First-principles data

ωB97X-D3(BJ) gives the entrance-channel complex of the gas-phase TaF$_5$ + SiH(CH$_3$)$_3$ → TaHF$_4$ + SiF(CH$_3$)$_3$ exchange reaction (singlet) a Ta-F distance (bond that the reaction breaks) of 1.89 Å, a Ta-F Mayer bond order (bond that the reaction breaks) of 0.97, a Si-H distance (bond that the reaction breaks) of 1.53 Å, a Si-H Mayer bond order (bond that the reaction breaks) of 0.65, a Ta-H distance (bond that the reaction forms) of 2.04 Å and a Ta-H Mayer bond order (bond that the reaction forms) of 0.27. ωB97X-D3(BJ) predicts that the product complex of the gas-phase ligand exchange TaF5 + Al(N(CH3)2)3 → Ta(N(CH3)2)F4 + Al(N(CH3)2)2F (singlet) has a Ta-F distance (bond that the reaction breaks) of 4.17 Å, a Ta-F Mayer bond order (bond that the reaction breaks) of 0.00, a Al-N distance (bond that the reaction breaks) of 1.94 Å, a Al-N Mayer bond order (bond that the reaction breaks) of 0.61, a Ta-N distance (bond that the reaction forms) of 2.19 Å and a Ta-N Mayer bond order (bond that the reaction forms) of 0.67. ωB97X-D3(BJ) predicts that the reaction of TaF$_5$ with Si$_2$H$_6$ to form Ta(SiH$_3$)F$_4$ and SiH$_3$F in the gas phase has a Ta-F distance (reacting bond in the first reactant) of 1.85 Å, a Ta-F Mayer bond order (reacting bond in the first reactant) of 1.07, a Hirshfeld charge on the Ta in the first reactant of 1.04 e, a Si-Si distance (reacting bond in the second reactant) of 2.33 Å, a Si-Si Mayer bond order (reacting bond in the second reactant) of 0.95 and a Hirshfeld charge on the Si at the reaction site in the second reactant of 0.2 e. ωB97X-D3(BJ) gives the pre-reaction adduct in the vapor-phase ligand substitution TaF$_5$ + SiH$_3$N(CH$_3$)$_2$ → Ta(N(CH$_3$)$_2$)F$_4$ + SiH$_3$F (singlet) a Ta-F distance (bond that the reaction breaks) of 1.90 Å, a Ta-F Mayer bond order (bond that the reaction breaks) of 0.95, a Si-N distance (bond that the reaction breaks) of 1.80 Å, a Si-N Mayer bond order (bond that the reaction breaks) of 0.87, a Ta-N distance (bond that the reaction forms) of 2.33 Å and a Ta-N Mayer bond order (bond that the reaction forms) of 0.44. ωB97X-D3(BJ) gives the gas-phase ligand exchange TaF5 + AlH3 → TaHF4 + AlH2F a Ta-F distance (reacting bond in the first reactant) of 1.85 Å, a Ta-F Mayer bond order (reacting bond in the first reactant) of 1.07, a Hirshfeld charge on the Ta in the first reactant of 1.04 e, a Al-H distance (reacting bond in the second reactant) of 1.59 Å, a Al-H Mayer bond order (reacting bond in the second reactant) of 0.95 and a Hirshfeld charge on the Al in the second reactant of 0.49 e. ωB97X-D3(BJ) gives the proton-transfer transition state of the gas-phase ligand exchange TaF$_5$ + (CH$_3$)$_3$CNH$_2$ → Ta((CH$_3$)$_3$CNH)F$_4$ + HF (singlet path) a Ta-F distance (breaking bond) of 2.45 Å, a Ta-F Mayer bond order (breaking bond) of 0.19, a H-N distance (breaking bond) of 3.01 Å, a H-N Mayer bond order (breaking bond) of 0.00, a Ta-N distance (forming bond) of 1.98 Å and a Ta-N Mayer bond order (forming bond) of 1.24. ωB97X-D3(BJ) predicts that the gas-phase protolysis TaF5 + HCl → TaClF4 + HF has a Ta-F distance (reacting bond in the first reactant) of 1.85 Å, a Ta-F Mayer bond order (reacting bond in the first reactant) of 1.07, a Hirshfeld charge on the Ta in the first reactant of 1.04 e, a H-Cl distance (reacting bond in the second reactant) of 1.28 Å and a H-Cl Mayer bond order (reacting bond in the second reactant) of 0.99. ωB97X-D3(BJ) gives gaseous TaF2Cl2 (name: dichlorodifluorotantalum) a Ta-F distance (center to ligand) of 1.866 Å, a Ta-Cl distance (center to ligand) of 2.284 Å, a Cl-Ta-Cl angle of 127 degrees, a Cl-Ta-F angle of 100 degrees and a F-Ta-F angle of 135 degrees.